Simulation summary

When MgCd2Se3 in P21 is calculated with mBJ, the mean electron effective mass is 0.22 m_e.

We ran PBEsol on ordered NaTa0.5Nb0.5O3 in R-3 (remark: doubtful) and found that its mean electron effective mass is 0.46 m_e.

When Y4CdAs4S in R3m is calculated with PBE, the mean electron effective mass is 0.35 m_e.

We ran PBEsol on a sheet of Hf2Pt2Se3S5 (+0.75% biaxial strain in its plane) and found that its mean electron effective mass is 0.69 m_e.

We ran r2SCAN+rVV10 on ordered AlSe0.75S0.25 in P3m1 and found that its mean electron effective mass is 0.49 m_e.

We ran optB88-vdW on ordered CdBiS2I0.5Br0.5 in Cm (+1.2% (001) biaxial strain) and found that its mean electron effective mass is 0.33 m_e.

We ran WC on InScO3 in R3m and found that its mean electron effective mass is 0.29 m_e.

We ran PBE+D3(BJ) on ordered In0.75Ga0.25Se0.75S0.25 in P3m1 and found that its mean electron effective mass is 0.09 m_e.

When CsCu2Cl3 in Cmcm is calculated with AM05 (remark: doubtful: it relaxed to a cell whose proportions differ from the given one's by over 8%), the mean electron effective mass is 0.44 m_e.

When ordered InGa0.5Al0.5O3 in P-6m2 (-0.75% (0001) biaxial strain) is calculated with PBE+D3, the mean electron effective mass is 0.24 m_e.

When LaTaO4 in P2/c is calculated with PBEsol, the mean electron effective mass is 1.60 m_e.

When CsSnBrI2 perovskite in P4/mmm (+1.5% (001) biaxial strain) is calculated with PBEsol (remark: doubtful: the gap is so narrow that the bands may be inverted), the mean electron effective mass is 0.05 m_e.

When Ba2ZrSnO6 in P4/mmm (+2.4% biaxial strain in the (001) plane, other dimensions held) is calculated with PBE, the mean electron effective mass is 0.29 m_e.

We ran PBEsol+D3(BJ) on 2H-PbI2 in P-3m1 ((0001) biaxial strain, ε∥ = -3.6%, ε⊥ = 0) and found that its mean electron effective mass is 0.25 m_e.

When ordered CuIn0.75Al0.25O2 in C2/m (-1.5% (001) biaxial strain) is calculated with PBEsol, the mean electron effective mass is 0.52 m_e.

When AlNbO4 in I41/a is calculated with revPBE, the mean electron effective mass is 1.87 m_e.

When ordered Mg0.25Zn0.75O in Amm2 is calculated with PBEsol, the mean electron effective mass is 0.22 m_e.

We ran revTPSS on Al2CS in P3m1 and found that its mean electron effective mass is 0.37 m_e.

We ran PBE on CdMnTe2 in P3m1 (remark: not the ground state) and found that its mean electron effective mass is 1.14 m_e.

We ran revPBE+SOC on double perovskite Sr2MgWO6 in I4/m (-2% (001) biaxial strain) (remark: doubtful) and found that its mean electron effective mass is 1.39 m_e.

When tetragonal KSbF6 in P42/mcm (under an applied pressure of 2.5 GPa) is calculated with PBEsol, the mean electron effective mass is 0.91 m_e.

When Ba3Sn2 in P43212 (ε_[001] = -1.5%, uniaxial) is calculated with r2SCAN (remark: doubtful: the k-points may have missed a band edge, or a crossing of bands), the mean electron effective mass is 1.23 m_e.

We ran PBEsol on a sheet of NbReS4 (+1.6% biaxial strain in its plane) and found that its mean electron effective mass is 1.02 m_e.

When ordered Y3Sc0.5In0.5N4 in C2/m is calculated with LDA, the mean electron effective mass is 0.26 m_e.

When SnSi11 in Cm (-2.25% uniaxial strain along [001], other dimensions held) is calculated with PBE (remark: doubtful), the mean electron effective mass is 0.30 m_e.

We ran LDA on TlCl in Pm-3m and found that its mean electron effective mass is 0.18 m_e. Measurements on TlCl (Pm-3m) find an electron mass of 0.56 m_e (polaron mass, low temperature, cyclotron resonance).

We ran PW91 on a freestanding sheet of ordered ZrS0.5Se1.5 and found that its mean electron effective mass is 0.33 m_e.

We ran GFN1-xTB (tight binding) on ordered Ge0.125Si0.875C in P3m1 and found that its mean electron effective mass is 0.60 m_e.

When Rb3HI2 in P4/mmm is calculated with LDA (remark: doubtful), the mean electron effective mass is 0.43 m_e.

We ran LDA on wurtzite AlN (ε_[0001] = -0.8%, uniaxial) and found that its mean electron effective mass is 0.32 m_e.

When InSc3O6 in Pm is calculated with PBE, the mean electron effective mass is 0.53 m_e.

We ran PBEsol on GeSi2O6 in C2 (-1% (001) biaxial strain) and found that its mean electron effective mass is 0.52 m_e.